[r2SCAN on HSE06 geometries] 3C-CSi (F-43m), Ag incorporated on the Si sublattice (Ag(Si)), 3C polytype, charge 0, spin 3/2, about Td symmetry, nucleus: Ag with 4 C at 2.14 Å, part of the defect and with the most spin (remark: transition-metal guests' couplings missed their lab check; the orbital term is left out, and may be large): b(¹⁰⁷Ag) (A∥ = a + 2b) = 0.00 MHz